* Hf3TiC2Ge2 in P3m1: vdW-DF2 (remark: doubtful) electronic DOS in a window of about ±0.2 eV centered on the Fermi energy 0.433 states/eV per atom
* trigonal NiRu₂ in P3̄m1: optB88-vdW electronic DOS in a window of about ±0.2 eV centered on the Fermi energy 1.433 states/eV per atom, mean Fermi speed 3.586 10⁵ m/s, intraband plasma frequency ωp (isotropic average) 7.285 eV, Drude plasma frequency for light polarized in the basal plane 7.889 eV, ωp ∥ c 5.896 eV, (ρλ)_avg over directions 4.412 10⁻¹⁶ Ω m²